DFT results

optB88-vdW run on PtAl4Sn in P4/mmm finished: formation energy per atom = -0.40 eV atom⁻¹
PBEsol run on cesium hexachloroniobate(V) in R-3 finished: formation energy per atom = -1.58 eV atom⁻¹